Computed values

In_Al near the a-Al₂O₃/a-InGaZn₄O₇ interface, d = 1.7 Å from interface 2 into a-Al₂O₃, local coordination 5 × O / TASK (remark: one site in one model; shallow levels aren't counted) / equilibrium charge state over the entire bandgap of amorphous InGaZn₄O₇: 0.00 e
substitutional carbon (C_O) with additional hydrogen near the a-HfO₂/a-InGaZn₄O₇ heterointerface, within non-crystalline InGaZn₄O₇, 3.7 Å from interface no. 1 / HISS (remark: one site in one model; shallow levels aren't counted; the passivant doesn't stay bonded at the defect; includes a wider rearrangement of the stack) / equilibrium charge state over the entire bandgap of amorphous InGaZn₄O₇: 5 e